| formula | symmetry | functional | magnetic moment per atom [μB/atom] |
|---|---|---|---|
| CeRu2Si2 | I4/mmm, tetragonal | DFT (LDA) | 0.00 |